Computed values

compound  symmetry  theory  result
As1 H1 Na2 Zn1  P2_1/m  DFT (r2SCAN)  hole effective mass along [010] 0.15 mₑ; m_h at 2° to [001] 3.4 mₑ; hole effective mass m_h* at 2° from the (100) normal 20 mₑ
C34H26Co2N8O10  P-1  r2SCAN+rVV10  bulk modulus 23 GPa
I1 O1 Y1  P4/nmm  r2SCAN+rVV10  energy separation between the two highest valence bands 0.00 eV
La2 Pd1 Sn1  Amm2  DFT (r2SCAN)  ε″ (interband, 3 eV) 10; ε″ (interband, 5 eV) 8.5
Cl8 Cs1 Sc1 Sn2  P-3  r2SCAN+rVV10  Sc NQCC (absolute value) 1.37 MHz; highest-frequency Sc NQR line 0.295 MHz; zz component of the Sn electric-field-gradient tensor in its principal axis system -24.2 ×10²¹ V/m²; asymmetry parameter of the electric field gradient at Sn 0.00
Cl1 Fe1 H1 O1  P2_1/c  r2SCAN+U+rVV10  maximum spin moment within an atomic sphere 3.41 μB; ΔE (lowest non-altermagnetic order minus lowest altermagnetic order) -0.3 meV per magnetic atom
Rb1 Sc1 Te2  P6_3/mmc  r2SCAN+rVV10 shifted to the HSE06 gap  calculated onset energy in excess of the band gap E_g 0.67 eV; direct-transition absorption onset at α = 10 × 10⁴ cm⁻¹ 2.34 eV; linear absorption coefficient (direct transitions, 589 nm) 0.00 per μm; maximum theoretical PV efficiency for a 0.5-micrometer-thick absorber (direct absorption only) 10.9 %
Gd2RuOsP2O2  P-4m2  DFT (r2SCAN)  ε″ (interband, 0.5 eV) 0.89; ε″ (interband, 0.75 eV) 2.8; ε″ (interband, 1 eV) 3.8; ε″ (interband, 1.25 eV) 3.8; ε″ (interband, 1.5 eV) 4.8; ε″ (interband, 2 eV) 15